Computed values

Crystal; Symmetry; Functional; Shear modulus G [GPa]; Young's modulus E [GPa]; experiment
Ca3Ag2Zn2P4; P-3m1; r2SCAN; 41; 103; -
B27 FeB; -; r2SCAN; 165; 402; Young's modulus = 343 GPa (298 K)
triclinic MnMoO4; #2; r2SCAN+U; 27; 73; -
ilmenite-type NiMnO3; -; r2SCAN+U; 109; 277; -
Pt3In2Bi; Cmcm; r2SCAN+rVV10; 38; 104; -
W2O5; P2/m; r2SCAN; 101; 261; -
orthorhombic Ti5Ru6Al; #71; r2SCAN; 117; 301; -
tetragonal Ni6AlSi; #123; r2SCAN; 112; 288; -
trigonal Nb3W2Mo4; #164; r2SCAN; 107; 280; -
In2SnO5; Cmcm; r2SCAN; 54; 147; -
Pb2CdBr6; P-3; r2SCAN+rVV10; 7; 19; -
triclinic Ca16SnV15O48; #2; r2SCAN+U; 93; 238; -
Ce4Ni3Ga; Pmm2; r2SCAN; 14; 39; -
Y5AsTe4; I4/mmm; r2SCAN+rVV10; 36; 93; -
rhombohedral CaMnZr2O6; #146; r2SCAN+U; 60; 158; -
monoclinic B16PoSe15; #8; r2SCAN+D4; 36; 86; -